crystal; case; method; remark; density of atomic contacts across the interface between film-side Zr and electrode-side Ti [per nm²]; minimum Zr(film)–Ti(electrode) interatomic distance d_min [Å]; mean contact distance between the film's zirconium and the electrode's titanium atoms [Å]
monoclinic P21/c ZrO2 (001) sandwiched between N-terminated TiN(111) electrodes under short-circuit conditions; 8 cation planes thick, clamped to the polar phase's lattice, twofold axis a along the polar phase's long axis, rock-salt TiN strained to fit the film, abrupt single-domain model, at the wider of its two interfaces; r2SCAN+rVV10; "not checked against measurements; the film didn't stay uniform, so its phase and any polarization are only the starting ones; an electrode reconstructed; the film reconstructed here"; 16.3; 2.99; 3.51